Computed values

We ran DFT (r2SCAN) on Ag3Sc2 in I4/mmm, No. 139 (at 10 GPa) and found that its density of states within about 0.2 eV of the Fermi level is 0.580 states/eV per atom.
When VMgGe in P4/nmm, No. 129 (at 4 GPa) is calculated with DFT (r2SCAN), the density of states within about 0.2 eV of the Fermi level is 0.507 states/eV per atom.